DFT results

Calculations on a surface Zr atom (bonded to 5 O, and to O of the adsorbate; 1.0 Å below the adsorbate-free surface's top heavy atom) beside reacted tBuOH (split into C4H9O (on Zr) and H (on O)) on pristine (1̄11) facet of m-ZrO₂ (surface coverage 0.75 nm⁻²) with r²SCAN+rVV10 (remark: other products may be lower) yield a Zr-O bond length (min) of 2.05 Å, a Zr-O bond length (max) of 2.24 Å and a surface–adsorbate Zr–O bond length of 2.00 Å.